Task: estimate the HSE06 ΔSCF on r²SCAN+rVV10 geometries result for a surface Zn atom (bonded to 3 O, and to C of the adsorbate; 0.3 Å above the adsorbate-free surface's top heavy atom) beside the adsorbed product of the step GaMe3 → GaMe2* + Me* on bare wurtzite ZnO(10-10) (coverage 0.75 per nm²) (remark: its lab check passed, but had no case like this; its calibration, in a metal, may not carry over; the product may have lower forms).
Answer: Zn 2p3/2 binding energy (referenced to the vacuum level of the adsorbate-free surface, calibrated to one measured line) 1025.83 eV

Q: What does rev-vdW-DF2 give for CH₃CH(CH₃)CH₃* on Al-terminated D0₂₃ (tI16) ZrAl₃(110) (remark: this method missed its lab check)?
A: The adsorption energy (negative values indicate binding) is -0.36 eV and the formation energy (reference species: CH₄(g), H₂(g)) is 1.54 eV.

Q: What does r²SCAN give for ruthenium (Ru) (space group Fm-3m) (shear plane (111), shear direction [1-10], remaining stresses zero)?
A: The ε⊥ (normal to the slip plane) at shear strain γ = 1.4% is 0.0 %, the ε⊥ (normal to the slip plane) at shear strain γ = 3.5% is 0.1 % and the ε⊥ (normal to the slip plane) at shear strain γ = 7% is 0.2 %.

Q: What does r²SCAN on r²SCAN+rVV10 geometries give for a surface Cu atom (bonded to 9 Cu, and to Mo of the adsorbate; 0.1 Å below the adsorbate-free surface's top heavy atom; Cu-Cu 2.42 to 2.58 Å, Cu-adsorbate Mo 2.39 Å) beside the adsorbed product of the step MoO2Cl2 → MoOCl2* + O* on clean Cu(111) (surface coverage 1.14 nm⁻²) (remark: not fully relaxed in its magnetic state; the product may have lower forms)?
A: The ground-state q_Bader(Cu) is -0.21 e and the Bader charge on core-ionised Cu, counting the hole's positive charge is 0.29 e.

Q: What does r²SCAN+rVV10//rev-vdW-DF2 give for AlI₃* → AlI₂* + I* on Al/Co-terminated CoAl(110) with 3.3 I/nm² preadsorbed (lateral cell area: 0.91 nm²) (remark: the same calculation in rev-vdW-DF2 missed its lab check on clean surfaces' barriers; the slab's lower magnetic state isn't used)?
A: The activation barrier relative to the adsorbed reactant is 0.24 eV, the energy of the activated complex relative to the reactant in the gas phase is -2.69 eV and the ETS(covered) − ETS(clean), both relative to the gas phase is 1.02 eV.

Task: estimate the PBEsol result for polar orthorhombic (Pca21) HfO₂ with Na on 6.25% of the cation sites and compensating vacancies on 4.69% of the O sites (no applied stress, one SQS realization with cell contents Hf₃₀Na₂O₆₁) (remark: not checked against measurements).
Answer: B_VRH 194 GPa and Hill average of the shear modulus, μH 85 GPa

Task: estimate the PBEsol result for the band of the scissor of OH2 bonded to Y (one mode per cell) at the reacting site before the step Y-O-H* + HfCl4 → Y-O-HfCl3* + HCl (earlier: YCp3 binds at O-H and loses Cp as CpH, then H2O replaces the grafted group's Cp with OH, releasing CpH (twice)) on α-cristobalite SiO2(101) with 4.9 single silanols per nm² (1.6 nm² cell) (remark: not checked against measurements; one OH had gained or lost an atom beforehand, which the equation doesn't show).
Answer: infrared intensity I⊥ (per cell, field perpendicular to the surface plane) 21 km/mol

Q: What does PBEsol give for the band of the C-H stretch of CH3 bonded to Al and Mo (the higher in wavenumber of 2 such; one mode per cell) at the reacting site after the step AlHMe2 → AlMe2* + H* on clean Mo(110) (A_cell = 1.1 nm²) (remark: such values missed their lab check in r2SCAN+rVV10; the product may have lower forms)?
A: The harmonic frequency is 2957 1/cm.

Task: estimate the r²SCAN with HSE06 band edges result for I(As) in CuAu-ordered Ga₀.₅Al₀.₅As (space group P-4m2) (alloy with an ordered atomic arrangement).
Answer: zero-phonon line (ZPL) for hole capture at q = 0 1.37 eV, structural relaxation energy after a defect of charge 0 captures a hole 0.42 eV, average vibrational quantum for hole capture by a center of charge 0 24 meV, Huang–Rhys factor S (lower bound, hole capture, q = 0) 17.5, classical barrier for nonradiative hole capture in charge state 0 0.53 eV and free-to-bound emission linewidth at 300 K (hole capture in charge state 0) 0.36 eV

Q: What does r²SCAN+rVV10 give for a shorted MFM stack of RuAl(110)/o-Hf₀.₅Zr₀.₅O₂(001) (Pca21)/RuAl(110) (8 cation planes thick, ordered alloy, CsCl-type RuAl strained to fit the film, abrupt single-domain model, polarization counted from cubic fluorite, with 1/2 O added and 1/2 H added for each outermost cation at its top interface, polarized away from the top interface) (remark: not checked against measurements; includes any change in the interface's reconstruction)?
A: The stoichiometric-to-hydroxylated interface energy change, referenced to O₂ and H₂ at 0 K, uncorrected is -4.24 eV per OH added.

Task: estimate the PBEsol ΔSCF on r²SCAN+rVV10 geometries result for an In atom (in C2H6In; bonded to 2 C, and to 2 O of the surface) of reacted InMe3 (split into C2H6In (on O) and CH3 (on Al)) on pristine surface of amorphous Al₂O₃ (surface coverage 0.90 nm⁻²) (remark: not checked against measurements; one small patch, and a learned potential made the glass; other products may be lower).
Answer: core-level shift (CLS) of In 3d5/2 relative to indium coordinated by 3 C in a free trimethylindium molecule -0.14 eV

Q: What does optB88-vdW//rev-vdW-DF2 give for the reaction NiCl2* → NiCl* + Cl* on Ni/Si-terminated NiSi(111) precovered with 7.8 Ni per nm² (1.16 nm² cell) (remark: this method puts whole depositions too far uphill; it may split as it lands)?
A: The reaction energy relative to isolated adsorbed species, without coadsorbate interactions is -0.20 eV.